Calculated properties

Compound	Space group	System	Method	Result	observed
monoclinic K$_8$Sc$_4$In$_4$PO$_{15}$	Cm, No. 8	-	HSE06	cell length a 11.49 Å; b-axis length 13.16 Å; c lattice constant 7.328 Å	-
beta-Ga2O3	C2/m	Ca substituting for Ga (4-fold site), 1 in 12	r²SCAN	cell length a 12.37 Å; b-axis length 3.080 Å; c lattice constant 5.935 Å; average bond length at the dopant site (4 nearest neighbors) 2.137 Å; ΔV$_{atom}$/V$_{atom}$ 4.213 %	-
orthorhombic Zr$_3$TaSi$_2$	Fmm2, No. 42	point defect W$_\text{Ta}$, 1 out of 6	r²SCAN	cell length a 5.241 Å; b-axis length 9.020 Å; c lattice constant 9.270 Å; average bond length at the dopant site (15 nearest neighbors) 3.134 Å; ΔV$_{atom}$/V$_{atom}$ -0.564 %	-
1T-NbS$_2$	-	point defect Sb$_\text{S}$, 1 out of 18	r2SCAN+D3(BJ)	cell length a 3.376 Å; c lattice constant 5.905 Å; average bond length at the dopant site (3 nearest neighbors) 2.835 Å; ΔV$_{atom}$/V$_{atom}$ 0.825 %	-
rhombohedral SrCaLa$_2$In$_4$	R$\bar{3}$m, No. 166	point defect Ga$_\text{In}$ (14-fold site), 1 out of 16	r²SCAN	cell length a 5.573 Å; c lattice constant 27.36 Å; average bond length at the dopant site (14 nearest neighbors) 3.630 Å; ΔV$_{atom}$/V$_{atom}$ -0.974 %	-
tetragonal MgY$_5$Sc$_4$	P4/mmm, No. 123	-	GGA-PBEsol	cell length a 3.444 Å; c lattice constant 22.85 Å; density 3.975 g/cm³; mean nearest-neighbour distance 3.336 Å; minimum atomic pair distance r$_{min}$ 3.329 Å	-
YCu2Ga2	I4/mmm	-	r²SCAN	cell length a 4.134 Å; c lattice constant 9.882 Å	-
MoCrC2	P63/mmc	Co substituting for Cr, 25% Co	r²SCAN	cell length a 2.851 Å; c lattice constant 10.68 Å; average bond length at the dopant site (6 nearest neighbors) 2.017 Å; ΔV$_{atom}$/V$_{atom}$ -0.603 %	-
orthorhombic In$_2$S$_3$	Cmc2$_1$, No. 36	-	HSE06+D3	cell length a 3.937 Å; b-axis length 19.30 Å; c lattice constant 6.363 Å; density 4.477 g/cm³; mean nearest-neighbour distance 2.472 Å; average spacing between adjacent layers 9.648 Å	In2S3 (I41/amd): density 4.63 g/cm³
rhombohedral Ba$_8$V$_7$O$_{22}$	R$\bar{3}$m, No. 166	point defect Mo$_\text{V}$ (site 4 of 4), 1 out of 7	r²SCAN	cell length a 5.798 Å; c lattice constant 57.62 Å; average bond length at the dopant site (4 nearest neighbors) 1.808 Å; ΔV$_{atom}$/V$_{atom}$ 1.056 %	-
MgHfPd2	P63/mmc	-	r²SCAN	cell length a 4.361 Å; c lattice constant 8.544 Å	-
tetragonal Rh$_3$NiGa$_2$	P4/mmm, No. 123	-	GGA-PBEsol	cell length a 2.985 Å; c lattice constant 8.753 Å	-